Computed values

(0001) 4H-germanium surface, film thickness: 6.7 Å, termination: H | PW91 (remark: doubtful: it includes the strain energy of another functional's geometry) | E_surf with the bulk solid and H2 molecules as reference states 0.229 J/m^2
SiSn (F-43m), (110) surface, 10.6 Å film, hydrogen-capped | DFT (PBE) (remark: doubtful: it includes the strain energy of another functional's geometry) | E_surf with the bulk solid and H2 molecules as reference states 0.293 J/m^2
(11-20) SnSi2Ge3 surface (P3m1, no. 156), film thickness: 8.1 Å, termination: H | DFT (r2SCAN) | E_surf with the bulk solid and H2 molecules as reference states 0.195 J/m^2
(110) ordered Sn0.5Ge0.5 surface (F-43m, no. 216), film thickness: 4.3 Å, termination: H | DFT (PBEsol) | E_surf with the bulk solid and H2 molecules as reference states 0.410 J/m^2
(0001) ordered Si0.5Ge0.5 surface (P-6m2, no. 187), film thickness: 6.5 Å, termination: H | PET-MAD-S 1.6 (machine-learned potential) | E_surf with the bulk solid and H2 molecules as reference states 0.343 J/m^2
(100) Si3GeSn2 surface (Imm2, no. 44), film thickness: 4.2 Å, termination: H | RPBE (remark: doubtful: it includes the strain energy of another functional's geometry) | E_surf with the bulk solid and H2 molecules as reference states 0.229 J/m^2
2H-SiC (P63mc), (11-20) surface, 9.3 Å film, hydrogen-capped | DFT (PBEsol) (remark: doubtful: it includes the strain energy of another functional's geometry) | E_surf with the bulk solid and H2 molecules as reference states -0.004 J/m^2
tin silicide SnSi2 (Imm2, no. 44), (010)-oriented surface, film thickness: 6.2 Å, termination: H | PET-MAD-S 1.6 (machine-learned potential) | E_surf with the bulk solid and H2 molecules as reference states 0.404 J/m^2
diamond cubic Si (Fd-3m), (110) surface, 11.6 Å film, hydrogen-capped | DFT (PBEsol) (remark: doubtful: it includes the strain energy of another functional's geometry) | E_surf with the bulk solid and H2 molecules as reference states 0.183 J/m^2
cubic diamond (carbon), (110)-oriented surface, film thickness: 6.3 Å, termination: H | DFT (PBE) | E_surf with the bulk solid and H2 molecules as reference states -0.815 J/m^2
(110) α-tin surface, film thickness: 11.8 Å, termination: H | r2SCAN+SOC (remark: doubtful: it includes the strain energy of another functional's geometry) | E_surf with the bulk solid and H2 molecules as reference states 0.486 J/m^2
(11-20) ordered Sn0.25Si0.25Ge0.5 surface (P3m1, no. 156), film thickness: 6.1 Å, termination: H | optB88-vdW (remark: doubtful: it includes the strain energy of another functional's geometry) | E_surf with the bulk solid and H2 molecules as reference states 0.300 J/m^2
SnSi3 (Pmma), (100) surface, 4.0 Å film, hydrogen-capped | DFT (PBEsol) | E_surf with the bulk solid and H2 molecules as reference states 0.192 J/m^2
SnGe2 (P3m1), (11-20) surface, 8.5 Å film, hydrogen-capped | MACE-MPA-0 (machine-learned potential) | E_surf with the bulk solid and H2 molecules as reference states 0.328 J/m^2
(10-10) ordered Ge0.75Sn0.25 surface (P-3m1, no. 164), film thickness: 7.2 Å, termination: H | PBE+D3(BJ) (remark: doubtful: it includes the strain energy of another functional's geometry) | E_surf with the bulk solid and H2 molecules as reference states 0.485 J/m^2
(010) ordered Ge0.25Si0.75 surface (Pmc21, no. 26), film thickness: 20.1 Å, termination: H | PET-OMAD-S (machine-learned potential) | E_surf with the bulk solid and H2 molecules as reference states 0.201 J/m^2